DFT results

Q: What does DFT-r2SCAN give for a Fe2CoPt(102) slab (P4/mmm)?
A: The surface energy σ is 2.1 J/m2.

Task: estimate the DFT-r2SCAN result for a (010) slab of CuZnGaO2(SO4) (Cc).
Answer: surface energy σ 0.6 J/m2

Q: What does DFT-r2SCAN give for the (110) surface of Pt2CuB (Immm)?
A: The surface energy σ is 1.5 J/m2.

Q: What does DFT-r2SCAN give for the (100) surface of Ag7CuAl7BTe16 (P2)?
A: The surface energy σ is 0.2 J/m2.